At the r2SCAN with the gap of HSE06, with independent particles level, BaBi2Nb2O9 (Fmm2) shows a film's extinction coefficient k at 248 nm of 0.21 and a film's refractive index n at 248 nm of 3.10.
According to r2SCAN, the (010) surface of Ca3VN3 (Cmcm) has an ionization potential of 2.29 eV.
At the r2SCAN, from the optical spectrum level, intermetallic ZrZn (Pm-3m) shows a plasma energy of the free electrons of 2.04 eV.
At the r2SCAN level, dysprosium molybdenum boride (DyMoB4) (Pbam) shows a lattice thermal conductivity in its best direction at 300 K by the Boltzmann equation in r2SCAN of 36.30 W/(m K) and a rise in the lattice thermal conductivity in r2SCAN at 300 K with one isotope of each element of 9.6 %.